Relaxed structures from a DFT study of CH3CHI adsorbed on Ir(111) precovered with 7.8 CO per nm²

They can include metastable forms and reference structures, such as a clean host or a free molecule. Learned potentials proposed many of the starting structures, and made any amorphous part.

A slab (C10H4IIr96O8), relaxed in rev-vdW-DF2 with the first 64 atoms held:
119
Lattice="10.9144 0 0 -5.4572 9.4522 0 0 0 27.5" pbc="T T F"
Ir 1.364 0.788 6
Ir 4.093 0.788 6
Ir 6.822 0.788 6
Ir 9.55 0.788 6
Ir 0 3.151 6
Ir 2.729 3.151 6
Ir 5.457 3.151 6
Ir 8.186 3.151 6
Ir -1.364 5.514 6
Ir 1.364 5.514 6
Ir 4.093 5.514 6
Ir 6.822 5.514 6
Ir -2.729 7.877 6
Ir 0 7.877 6
Ir 2.729 7.877 6
Ir 5.457 7.877 6
Ir 0 0 8.228
Ir 2.729 0 8.228
Ir 5.457 0 8.228
Ir 8.186 0 8.228
Ir -1.364 2.363 8.228
Ir 1.364 2.363 8.228
Ir 4.093 2.363 8.228
Ir 6.822 2.363 8.228
Ir -2.729 4.726 8.228
Ir 0 4.726 8.228
Ir 2.729 4.726 8.228
Ir 5.457 4.726 8.228
Ir -4.093 7.089 8.228
Ir -1.364 7.089 8.228
Ir 1.364 7.089 8.228
Ir 4.093 7.089 8.228
Ir 0 1.575 10.456
Ir 2.729 1.575 10.456
Ir 5.457 1.575 10.456
Ir 8.186 1.575 10.456
Ir -1.364 3.938 10.456
Ir 1.364 3.938 10.456
Ir 4.093 3.938 10.456
Ir 6.822 3.938 10.456
Ir -2.729 6.301 10.456
Ir 0 6.301 10.456
Ir 2.729 6.301 10.456
Ir 5.457 6.301 10.456
Ir -4.093 8.665 10.456
Ir -1.364 8.665 10.456
Ir 1.364 8.665 10.456
Ir 4.093 8.665 10.456
Ir 1.364 0.788 12.684
Ir 4.093 0.788 12.684
Ir 6.822 0.788 12.684
Ir 9.55 0.788 12.684
Ir 0 3.151 12.684
Ir 2.729 3.151 12.684
Ir 5.457 3.151 12.684
Ir 8.186 3.151 12.684
Ir -1.364 5.514 12.684
Ir 1.364 5.514 12.684
Ir 4.093 5.514 12.684
Ir 6.822 5.514 12.684
Ir -2.729 7.877 12.684
Ir 0 7.877 12.684
Ir 2.729 7.877 12.684
Ir 5.457 7.877 12.684
Ir 0.009 0.01 14.881
Ir 2.729 0.019 14.879
Ir 5.464 0.013 14.89
Ir 8.176 0.009 14.883
Ir -1.356 2.372 14.907
Ir 6.82 2.386 14.918
Ir -2.728 4.738 14.933
Ir -0.006 4.706 14.898
Ir 2.737 4.704 14.898
Ir 5.465 4.735 14.936
Ir -1.368 7.079 14.875
Ir 1.368 7.081 14.879
Ir 4.108 7.072 14.879
Ir 6.826 7.078 14.899
Ir 1.363 2.374 14.968
Ir 4.096 2.365 14.95
Ir 8.188 1.537 17.045
Ir 0.02 6.323 17.02
Ir 2.728 6.321 17.025
Ir -4.078 8.669 17.016
Ir -1.339 8.654 17.014
Ir 4.068 8.659 17.022
Ir 5.505 1.525 17.138
Ir 4.096 3.944 17.248
Ir 6.834 3.943 17.222
Ir 1.383 8.611 17.186
Ir -0.016 1.51 17.29
Ir 2.755 1.516 17.299
Ir -1.354 3.927 17.254
Ir 1.368 3.971 17.263
Ir -2.679 6.366 17.284
Ir 5.433 6.377 17.288
C -0.218 1.155 19.091
C 2.728 1.243 19.12
C -1.348 3.833 19.098
C 4.073 3.935 19.09
C 6.851 4.151 19.055
C 1.348 4.405 19.061
C -2.419 6.726 19.077
C 5.394 6.738 19.097
C 1.228 8.458 19.243
H 0.299 7.952 19.544
I 6.159 1.112 19.778
H 2.619 6.983 19.889
H 3.294 8.631 19.918
C 2.389 8.039 20.109
O -0.345 0.91 20.216
O 4.065 3.906 20.248
O 6.853 4.329 20.2
O 1.332 4.706 20.18
O -2.219 6.971 20.193
O 5.389 6.984 20.229
O 2.686 1.063 20.263
O -1.342 3.753 20.252
H 2.144 8.1 21.182

A slab (C10H4IIr96O8), relaxed in rev-vdW-DF2 with the first 64 atoms held:
119
Lattice="10.9144 0 0 -5.4572 9.4522 0 0 0 27.5" pbc="T T F"
Ir 1.364 0.788 6
Ir 4.093 0.788 6
Ir 6.822 0.788 6
Ir 9.55 0.788 6
Ir 0 3.151 6
Ir 2.729 3.151 6
Ir 5.457 3.151 6
Ir 8.186 3.151 6
Ir -1.364 5.514 6
Ir 1.364 5.514 6
Ir 4.093 5.514 6
Ir 6.822 5.514 6
Ir -2.729 7.877 6
Ir 0 7.877 6
Ir 2.729 7.877 6
Ir 5.457 7.877 6
Ir 0 0 8.228
Ir 2.729 0 8.228
Ir 5.457 0 8.228
Ir 8.186 0 8.228
Ir -1.364 2.363 8.228
Ir 1.364 2.363 8.228
Ir 4.093 2.363 8.228
Ir 6.822 2.363 8.228
Ir -2.729 4.726 8.228
Ir 0 4.726 8.228
Ir 2.729 4.726 8.228
Ir 5.457 4.726 8.228
Ir -4.093 7.089 8.228
Ir -1.364 7.089 8.228
Ir 1.364 7.089 8.228
Ir 4.093 7.089 8.228
Ir 0 1.575 10.456
Ir 2.729 1.575 10.456
Ir 5.457 1.575 10.456
Ir 8.186 1.575 10.456
Ir -1.364 3.938 10.456
Ir 1.364 3.938 10.456
Ir 4.093 3.938 10.456
Ir 6.822 3.938 10.456
Ir -2.729 6.301 10.456
Ir 0 6.301 10.456
Ir 2.729 6.301 10.456
Ir 5.457 6.301 10.456
Ir -4.093 8.665 10.456
Ir -1.364 8.665 10.456
Ir 1.364 8.665 10.456
Ir 4.093 8.665 10.456
Ir 1.364 0.788 12.684
Ir 4.093 0.788 12.684
Ir 6.822 0.788 12.684
Ir 9.55 0.788 12.684
Ir 0 3.151 12.684
Ir 2.729 3.151 12.684
Ir 5.457 3.151 12.684
Ir 8.186 3.151 12.684
Ir -1.364 5.514 12.684
Ir 1.364 5.514 12.684
Ir 4.093 5.514 12.684
Ir 6.822 5.514 12.684
Ir -2.729 7.877 12.684
Ir 0 7.877 12.684
Ir 2.729 7.877 12.684
Ir 5.457 7.877 12.684
Ir 2.731 0.007 14.901
Ir -1.356 2.361 14.891
Ir 1.372 2.363 14.893
Ir 4.079 2.364 14.904
Ir 6.822 2.358 14.877
Ir -2.727 4.725 14.893
Ir 0.01 4.736 14.912
Ir 2.74 4.739 14.914
Ir 5.454 4.727 14.923
Ir -1.356 7.085 14.88
Ir 1.369 7.083 14.904
Ir 4.108 7.085 14.945
Ir 6.817 7.088 14.897
Ir 0.003 9.447 14.875
Ir 2.741 9.443 14.91
Ir 5.472 9.425 14.927
Ir -0.002 1.593 17.045
Ir -2.701 6.289 17.029
Ir 5.456 1.566 17.081
Ir 8.207 1.583 17.072
Ir 1.348 3.931 17.052
Ir 6.851 3.903 17.077
Ir -1.358 8.652 17.088
Ir 1.375 8.66 17.099
Ir -1.343 3.924 17.208
Ir -4.052 8.647 17.249
Ir 2.679 1.597 17.263
Ir 4.102 3.912 17.257
Ir -0.024 6.281 17.287
Ir 2.719 6.303 17.252
Ir 5.513 6.27 17.278
Ir 4.094 8.703 17.296
C 5.438 0.016 18.481
C -3.631 8.445 19.048
C 2.485 1.645 19.098
C 4.219 3.764 19.09
C 5.735 6.137 19.102
C 2.669 6.306 19.099
C -0.206 6.473 19.109
C 4.1 8.948 19.12
C -1.491 3.867 19.255
I 7.507 2.641 19.48
O 5.461 0.049 19.684
H -1.892 4.794 19.684
H -0.216 2.199 19.817
H 0.499 3.812 20.009
C -0.436 3.234 20.121
O 2.326 1.684 20.243
O 4.322 3.657 20.238
O 5.887 6.033 20.245
O -3.349 8.305 20.161
O 2.656 6.304 20.256
O -0.345 6.597 20.252
O 4.12 9.131 20.265
H -0.706 3.243 21.19

A slab (C10H4IIr96O8), relaxed in rev-vdW-DF2 with the first 64 atoms held:
119
Lattice="10.9144 0 0 -5.4572 9.4522 0 0 0 27.5" pbc="T T F"
Ir 1.364 0.788 6
Ir 4.093 0.788 6
Ir 6.822 0.788 6
Ir 9.55 0.788 6
Ir 0 3.151 6
Ir 2.729 3.151 6
Ir 5.457 3.151 6
Ir 8.186 3.151 6
Ir -1.364 5.514 6
Ir 1.364 5.514 6
Ir 4.093 5.514 6
Ir 6.822 5.514 6
Ir -2.729 7.877 6
Ir 0 7.877 6
Ir 2.729 7.877 6
Ir 5.457 7.877 6
Ir 0 0 8.228
Ir 2.729 0 8.228
Ir 5.457 0 8.228
Ir 8.186 0 8.228
Ir -1.364 2.363 8.228
Ir 1.364 2.363 8.228
Ir 4.093 2.363 8.228
Ir 6.822 2.363 8.228
Ir -2.729 4.726 8.228
Ir 0 4.726 8.228
Ir 2.729 4.726 8.228
Ir 5.457 4.726 8.228
Ir -4.093 7.089 8.228
Ir -1.364 7.089 8.228
Ir 1.364 7.089 8.228
Ir 4.093 7.089 8.228
Ir 0 1.575 10.456
Ir 2.729 1.575 10.456
Ir 5.457 1.575 10.456
Ir 8.186 1.575 10.456
Ir -1.364 3.938 10.456
Ir 1.364 3.938 10.456
Ir 4.093 3.938 10.456
Ir 6.822 3.938 10.456
Ir -2.729 6.301 10.456
Ir 0 6.301 10.456
Ir 2.729 6.301 10.456
Ir 5.457 6.301 10.456
Ir -4.093 8.665 10.456
Ir -1.364 8.665 10.456
Ir 1.364 8.665 10.456
Ir 4.093 8.665 10.456
Ir 1.364 0.788 12.684
Ir 4.093 0.788 12.684
Ir 6.822 0.788 12.684
Ir 9.55 0.788 12.684
Ir 0 3.151 12.684
Ir 2.729 3.151 12.684
Ir 5.457 3.151 12.684
Ir 8.186 3.151 12.684
Ir -1.364 5.514 12.684
Ir 1.364 5.514 12.684
Ir 4.093 5.514 12.684
Ir 6.822 5.514 12.684
Ir -2.729 7.877 12.684
Ir 0 7.877 12.684
Ir 2.729 7.877 12.684
Ir 5.457 7.877 12.684
Ir 2.719 0.008 14.902
Ir 5.464 0.016 14.891
Ir 10.904 0.012 14.899
Ir 6.819 2.347 14.901
Ir 1.378 2.368 14.936
Ir 4.085 2.37 14.924
Ir 9.55 2.357 14.892
Ir -2.727 4.725 14.885
Ir 0.02 4.713 14.879
Ir 2.73 4.717 14.936
Ir 5.447 4.728 14.912
Ir -4.082 7.083 14.897
Ir -1.365 7.085 14.88
Ir 1.366 7.085 14.887
Ir 4.081 7.088 14.9
Ir 2.72 9.443 14.96
Ir -1.372 3.945 17.027
Ir 6.862 3.952 17.041
Ir -0.02 6.296 17.026
Ir -1.369 8.63 17.024
Ir 5.519 6.274 17.073
Ir -4.037 8.632 17.062
Ir 4.099 8.662 17.072
Ir 0.003 1.571 17.236
Ir 5.471 1.585 17.231
Ir 2.734 6.319 17.247
Ir 2.743 1.528 17.273
Ir 8.2 1.585 17.288
Ir 1.333 3.963 17.268
Ir 4.134 3.963 17.273
Ir -2.676 6.263 17.327
Ir 1.335 8.648 17.267
C 0.799 8.441 19.028
C 2.779 1.169 19.082
C 0.025 1.576 19.077
C 8.223 1.63 19.126
C 5.484 1.667 19.078
C 1.073 4.18 19.083
C 4.288 4.151 19.099
C 2.723 6.495 19.08
C -2.437 6.232 19.205
I 5.632 7.809 19.345
H -1.977 7.119 19.676
H 7.51 4.374 19.778
O 0.428 8.31 20.12
O 2.798 0.885 20.206
O 0.063 1.582 20.234
O 5.49 1.732 20.231
O 0.884 4.34 20.216
O 4.4 4.309 20.242
C -2.742 5.155 20.177
O 2.723 6.618 20.232
O 8.234 1.633 20.284
H -1.787 4.676 20.477
H -3.165 5.576 21.106

A slab (C10H4IIr96O8), relaxed in rev-vdW-DF2 with the first 64 atoms held:
119
Lattice="10.9144 0 0 -5.4572 9.4522 0 0 0 27.5" pbc="T T F"
Ir 1.364 0.788 6
Ir 4.093 0.788 6
Ir 6.822 0.788 6
Ir 9.55 0.788 6
Ir 0 3.151 6
Ir 2.729 3.151 6
Ir 5.457 3.151 6
Ir 8.186 3.151 6
Ir -1.364 5.514 6
Ir 1.364 5.514 6
Ir 4.093 5.514 6
Ir 6.822 5.514 6
Ir -2.729 7.877 6
Ir 0 7.877 6
Ir 2.729 7.877 6
Ir 5.457 7.877 6
Ir 0 0 8.228
Ir 2.729 0 8.228
Ir 5.457 0 8.228
Ir 8.186 0 8.228
Ir -1.364 2.363 8.228
Ir 1.364 2.363 8.228
Ir 4.093 2.363 8.228
Ir 6.822 2.363 8.228
Ir -2.729 4.726 8.228
Ir 0 4.726 8.228
Ir 2.729 4.726 8.228
Ir 5.457 4.726 8.228
Ir -4.093 7.089 8.228
Ir -1.364 7.089 8.228
Ir 1.364 7.089 8.228
Ir 4.093 7.089 8.228
Ir 0 1.575 10.456
Ir 2.729 1.575 10.456
Ir 5.457 1.575 10.456
Ir 8.186 1.575 10.456
Ir -1.364 3.938 10.456
Ir 1.364 3.938 10.456
Ir 4.093 3.938 10.456
Ir 6.822 3.938 10.456
Ir -2.729 6.301 10.456
Ir 0 6.301 10.456
Ir 2.729 6.301 10.456
Ir 5.457 6.301 10.456
Ir -4.093 8.665 10.456
Ir -1.364 8.665 10.456
Ir 1.364 8.665 10.456
Ir 4.093 8.665 10.456
Ir 1.364 0.788 12.684
Ir 4.093 0.788 12.684
Ir 6.822 0.788 12.684
Ir 9.55 0.788 12.684
Ir 0 3.151 12.684
Ir 2.729 3.151 12.684
Ir 5.457 3.151 12.684
Ir 8.186 3.151 12.684
Ir -1.364 5.514 12.684
Ir 1.364 5.514 12.684
Ir 4.093 5.514 12.684
Ir 6.822 5.514 12.684
Ir -2.729 7.877 12.684
Ir 0 7.877 12.684
Ir 2.729 7.877 12.684
Ir 5.457 7.877 12.684
Ir 0.016 0.003 14.902
Ir 2.715 0.012 14.906
Ir 5.454 -0.001 14.891
Ir 8.184 0.003 14.888
Ir 4.097 2.349 14.917
Ir -1.359 2.374 14.904
Ir 6.825 2.374 14.912
Ir -2.73 4.733 14.932
Ir -0.004 4.705 14.895
Ir 2.734 4.703 14.884
Ir 5.469 4.729 14.9
Ir -1.377 7.084 14.881
Ir 1.361 7.085 14.869
Ir 4.117 7.088 14.879
Ir 6.825 7.075 14.942
Ir 1.35 2.363 14.963
Ir 8.178 1.54 17.04
Ir 4.104 3.936 17.033
Ir 0.035 6.318 17.016
Ir 2.723 6.317 17.014
Ir -1.334 8.66 17.025
Ir 4.06 8.653 17.034
Ir 5.492 1.536 17.14
Ir -1.349 3.934 17.244
Ir 1.384 8.616 17.185
Ir -4.087 8.661 17.228
Ir -0.035 1.549 17.269
Ir 2.775 1.579 17.286
Ir 6.807 3.923 17.251
Ir 1.411 3.986 17.285
Ir -2.67 6.327 17.267
Ir 5.393 6.303 17.287
C -0.384 1.348 19.072
C 2.76 1.7 19.12
C -1.267 3.953 19.09
C 6.775 4.006 19.087
C 1.613 4.397 19.075
C 5.069 6.268 19.101
C -2.262 6.558 19.055
C -4.116 8.609 19.077
C 1.206 8.438 19.241
H 0.323 7.846 19.523
I 5.944 1.022 19.79
H 3.273 8.693 19.893
H 2.611 7.038 19.977
C 2.377 8.102 20.125
O -0.621 1.21 20.198
O -1.201 3.977 20.244
O 6.767 4.099 20.243
O 1.756 4.672 20.193
O 4.86 6.238 20.24
O -1.954 6.734 20.16
O -4.136 8.566 20.232
O 2.704 1.809 20.272
H 2.138 8.226 21.195

A slab (C8Ir96O8), relaxed in rev-vdW-DF2 with the first 64 atoms held:
112
Lattice="10.9144 0 0 -5.4572 9.4522 0 0 0 27.5" pbc="T T F"
Ir 1.364 0.788 6
Ir 4.093 0.788 6
Ir 6.822 0.788 6
Ir 9.55 0.788 6
Ir 0 3.151 6
Ir 2.729 3.151 6
Ir 5.457 3.151 6
Ir 8.186 3.151 6
Ir -1.364 5.514 6
Ir 1.364 5.514 6
Ir 4.093 5.514 6
Ir 6.822 5.514 6
Ir -2.729 7.877 6
Ir 0 7.877 6
Ir 2.729 7.877 6
Ir 5.457 7.877 6
Ir 0 0 8.228
Ir 2.729 0 8.228
Ir 5.457 0 8.228
Ir 8.186 0 8.228
Ir -1.364 2.363 8.228
Ir 1.364 2.363 8.228
Ir 4.093 2.363 8.228
Ir 6.822 2.363 8.228
Ir -2.729 4.726 8.228
Ir 0 4.726 8.228
Ir 2.729 4.726 8.228
Ir 5.457 4.726 8.228
Ir -4.093 7.089 8.228
Ir -1.364 7.089 8.228
Ir 1.364 7.089 8.228
Ir 4.093 7.089 8.228
Ir 0 1.575 10.456
Ir 2.729 1.575 10.456
Ir 5.457 1.575 10.456
Ir 8.186 1.575 10.456
Ir -1.364 3.938 10.456
Ir 1.364 3.938 10.456
Ir 4.093 3.938 10.456
Ir 6.822 3.938 10.456
Ir -2.729 6.301 10.456
Ir 0 6.301 10.456
Ir 2.729 6.301 10.456
Ir 5.457 6.301 10.456
Ir -4.093 8.665 10.456
Ir -1.364 8.665 10.456
Ir 1.364 8.665 10.456
Ir 4.093 8.665 10.456
Ir 1.364 0.788 12.684
Ir 4.093 0.788 12.684
Ir 6.822 0.788 12.684
Ir 9.55 0.788 12.684
Ir 0 3.151 12.684
Ir 2.729 3.151 12.684
Ir 5.457 3.151 12.684
Ir 8.186 3.151 12.684
Ir -1.364 5.514 12.684
Ir 1.364 5.514 12.684
Ir 4.093 5.514 12.684
Ir 6.822 5.514 12.684
Ir -2.729 7.877 12.684
Ir 0 7.877 12.684
Ir 2.729 7.877 12.684
Ir 5.457 7.877 12.684
Ir 2.735 0.01 14.911
Ir -1.352 2.349 14.874
Ir 1.377 2.363 14.893
Ir 4.084 2.357 14.915
Ir 6.817 2.352 14.876
Ir -2.734 4.739 14.868
Ir 0.023 4.744 14.894
Ir 2.758 4.732 14.932
Ir 5.448 4.733 14.904
Ir -1.352 7.095 14.89
Ir 1.37 7.081 14.922
Ir 6.815 7.095 14.901
Ir -5.438 9.419 14.929
Ir 0.003 9.443 14.889
Ir 2.738 9.428 14.889
Ir 4.104 7.086 14.951
Ir -0.032 1.61 17.046
Ir 8.217 1.609 17.044
Ir -1.378 3.916 17.039
Ir 6.875 3.901 17.042
Ir -2.708 6.262 17.035
Ir 5.5 1.575 17.11
Ir 1.334 3.933 17.052
Ir -1.351 8.659 17.099
Ir 1.379 8.666 17.115
Ir -4.047 8.65 17.246
Ir 2.671 1.607 17.258
Ir 4.134 3.903 17.251
Ir -0.039 6.251 17.302
Ir 2.714 6.29 17.263
Ir 5.512 6.27 17.266
Ir 4.083 8.712 17.286
C 5.469 0.013 18.511
C 2.336 1.812 19.072
C 4.448 3.631 19.063
C -0.343 6.193 19.127
C 2.632 6.236 19.111
C 5.685 6.189 19.104
C -3.661 8.533 19.061
C 4.031 8.977 19.119
O 0.007 9.447 19.707
O 2.079 1.97 20.187
O 4.655 3.448 20.184
O -3.403 8.462 20.184
O 5.784 6.141 20.254
O -0.564 6.151 20.259
O 2.589 6.19 20.264
O 4.013 9.149 20.26
